DFT results

Within PBEsol, rhombohedral In$_{2}$Ga$_{3}$P$_{2}$Bi$_{3}$ in No. 160 (remark: without LO-TO splitting) is found to have an ω$_{max}$(Γ) of 323 cm⁻¹. orthorhombic Co$_{3}$Al$_{2}$Ge in No. 65 (on the lattice of Co3Ga2Ge) was studied in r2SCAN, where its D(E) averaged from about 0.2 eV below to about 0.2 eV above E$_{F}$ equals 0.320 states/eV per atom, its spin polarisation near the Fermi level equals 37.72 % and its largest local spin magnetic moment μ$_{spin}$ equals 0.701 Bohr magnetons. orthorhombic Ag$_{8}$CuNi in No. 65 (+1.5% biaxial strain in the (001) plane) was studied in PET-OMAD-S (machine-learned potential) (remark: without LO-TO splitting), where its ω$_{max}$(Γ) equals 207 cm⁻¹. Within r2SCAN, monoclinic Rb$_{2}$KTlI$_{4}$ in No. 10 (+2.4% uniaxial strain along [100]) is found to have a ΔE vs. the undeformed cell of 0.904 meV per atom and a longitudinal stress in uniaxial tension (+) or compression (−) of 0.261 GPa. Within PET-OMat-S (machine-learned potential), monoclinic Li$_{2}$CrOF$_{5}$ in No. 8 is found to have a frequency of the lowest Γ-point optical mode (negative values denote imaginary frequencies) of 99.49 cm⁻¹. tetragonal BaPbSe$_{2}$ in No. 123 was studied in r2SCAN, where its density equals 6.296 g/cc, its nearest-neighbor distance averaged over all atoms equals 3.204 Å, its a-axis length equals 4.548 Å, its unit-cell parameter c equals 6.408 Å and its average distance from the Ba site to its 6 nearest neighbors equals 3.212 Å. Within r2SCAN+D3(BJ), monoclinic Cd$_{4}$Hg$_{2}$Se$_{2}$TeS$_{3}$ in No. 5 is found to have a hole eff. mass (directional harmonic avg.) of 0.199 mₑ and a mixing energy relative to Cd$_{2}$HgSeTe$_{2}$ and Cd$_{2}$HgSeS$_{2}$ in the Imm2 structure of 17.84 meV per atom. Within LDA, tetragonal barium tungstate (started as C2/c) is found to have a heat of formation of -2.91 eV atom⁻¹. In the lab, BaWO4 (I41/a) shows a formation enthalpy of -407 kcal/mol, or -2.94 eV/atom (298 K). Within PBEsol, rhombohedral CsNa$_{2}$Au$_{3}$Bi$_{2}$ in No. 166 (remark: doubtful: it relaxed to a cell whose proportions differ from the given one's by over 8%) is found to have a bulk modulus of 21 GPa. Within MACE-MPA-0+D3(BJ) (machine-learned potential), rhombohedral Cs$_{4}$ZnAs$_{2}$ in No. 166 is found to have an elastic stiffness constant C$_{11}$ of 17.78 GPa, an elastic stiffness constant C$_{12}$ of 5.41 GPa, an elastic stiffness constant C$_{13}$ of 7.69 GPa, an elastic stiffness constant C$_{33}$ of 24.57 GPa and an elastic stiffness constant C$_{44}$ of -5.63 GPa. Within r2SCAN, La4PtIn3 in Pmm2 (on the lattice of La4NiIn3) (remark: without LO-TO splitting) is found to have an ω$_{max}$(Γ) of 153 cm⁻¹. Within PBEsol, monoclinic Mg$_{2}$SiGeO$_{6}$ in No. 12 is found to have a bulk modulus of 192 GPa. Nb3N in R-3c was studied in PBEsol+DMFT, where its theoretical bandgap energy equals 0.00 eV. Within r2SCAN+SOC, cubic HfCo$_{3}$ in No. 221 (on the lattice of HfIr3) is found to have a net magnetization of 0.75 Bohr magnetons per atom. Measurements on unstrained HfCo3 (C15, Fd-3m) find a saturation moment per atom of 0.09 μB. Within HSE06, monoclinic Pb$_{2}$Sn$_{2}$Se$_{2}$STe in No. 8 (+1% biaxial strain in the (001) plane) is found to have a theoretical bandgap energy of 0.55 eV. orthorhombic Cs$_{2}$PdF$_{3}$Cl in No. 38 was studied in HISS, where its mean atomic volume equals 26.8 A^3/atom. Within LDA, tetragonal Sr$_{2}$CoAuP in No. 123 is found to have a heat of formation of -0.43 eV atom⁻¹. Within DD-RSH-CAM, monoclinic CsRb$_{2}$Bi$_{3}$Te$_{2}$SSe$_{3}$ in No. 8 is found to have a theoretical bandgap energy of 1.70 eV. Within PBEsol, monoclinic HgGe$_{2}$ZnTe$_{4}$ in No. 12 (remark: without LO-TO splitting) is found to have an ω$_{max}$(Γ) of 158 cm⁻¹. tetragonal CoAg$_{2}$SnTe$_{4}$ in No. 121 was studied in HSE06 (remark: not the ground state; doubtful: it includes the strain energy of another functional's geometry), where its heat of formation equals -0.28 eV atom⁻¹. Within HSE06, rhombohedral WRu$_{3}$Si$_{4}$ in No. 146 (+2.25% shear strain between [11-20] and [1-100]) is found to have a D(E) averaged from about 0.2 eV below to about 0.2 eV above E$_{F}$ of 0.327 states/eV per atom, a ΔE vs. the undeformed cell of 2.865 meV per atom and a tangential stress of 3.053 GPa. tetragonal Au$_{3}$GeBi$_{2}$ in No. 139 was studied in PBEsol, where its bulk modulus equals 87 GPa. Within PET-MAD-S 1.6 (machine-learned potential), orthorhombic CaSnSSe in No. 25 is found to have a heat of formation of -1.39 eV atom⁻¹. Within r2SCAN, tetragonal Ta$_{4}$ON in No. 119 (on the lattice of Ta4CN) is found to have a ρλ along the c-axis of 13.55 10⁻¹⁶ Ω m².